Simulation summary

binary-encounter-Bethe (BEB) theory on G0W0 levels//ωB97X-D3(BJ) run on gaseous CoHF2, name: difluorohydridocobalt (remark: not checked against measurements) finished: peak total electron-impact ionisation cross-section = 6.28 Å², incident electron energy at maximum ionization cross section = 121 eV
binary-encounter-Bethe (BEB) theory on G0W0 levels//ωB97X-D3(BJ) run on gaseous Ga(allyl)3, name: tris(allyl)gallium (remark: this method missed its lab check) finished: peak total electron-impact ionisation cross-section = 27.7 Å²
binary-encounter-Bethe (BEB) theory on G0W0 levels//ωB97X-D3(BJ) run on gaseous SbCl2(NMe2), name: dichloro(dimethylamido)antimony (remark: this method missed its lab check) finished: peak total electron-impact ionisation cross-section = 19.7 Å²
binary-encounter-Bethe (BEB) theory on G0W0 levels//ωB97X-D3(BJ) run on gaseous NiBr, name: nickel monobromide (remark: not checked against measurements) finished: peak total electron-impact ionisation cross-section = 7.81 Å², incident electron energy at maximum ionization cross section = 92 eV